Simulation summary

According to r²SCAN, Ni2Pt (I41/amd) has a d ln M/d ln V of 0.63 and a K of 228 GPa.
At the r²SCAN level, tetragonal Ti4CoZn (P4/mmm) shows a d ln M/d ln V of 2.09 and a K of 129 GPa.
At the r²SCAN level, tetragonal NbNiPt5 (P4/mmm) shows a d ln M/d ln V of 1.70 and a K of 230 GPa.
At the r²SCAN level, Ni6RhPd (P4/mmm) shows a d ln M/d ln V of 0.50 and a K of 214 GPa.